Task: estimate the PBE result for LiMg7 (space group P-6m2).
Answer: calculated band gap 0.00 eV

Task: estimate the PBE result for WC-type niobium nitride (-4.5% isotropic strain within the (0001) plane).
Answer: calculated band gap 0.00 eV
Experiment gives unstrained NbN (δ, cubic, Fm-3m) a band gap of 0 eV (a metal, no gap).

Q: What does rev-vdW-DF2 give for Co2PBr (space group P3m1) (remark: doubtful)?
A: The density of states within about 0.2 eV of the Fermi level is 0.501 states/eV per atom and the spin polarisation near the Fermi level is -19.04 %.

Task: estimate the PBE+U result for EuZn3Si3 (space group P63/mmc).
Answer: net magnetic moment 1.03 μB/atom

Task: estimate the LDA result for In2SbAl2As5 (space group R3m).
Answer: density of states within about 0.2 eV of the Fermi level 0.285 states/eV per atom

Task: estimate the PBE+D3(BJ) result for HgCdSeTe (space group Pmm2).
Answer: volume 32.1 Å³/atom

Q: What does PBE give for Al (aluminum) (ε = +2% along [111], all other strain components zero)?
A: The density of states within about 0.2 eV of the Fermi level is 0.402 states/eV per atom, the mean Fermi velocity is 15.25 10⁵ m/s, the energy relative to the unstrained cell is 1.841 meV/atom and the uniaxial stress, positive in tension is 2.275 GPa.

Task: estimate the PBE result for AlSn (space group P-6m2).
Answer: lowest optical phonon at the zone centre (negative if imaginary) 122.3 cm⁻¹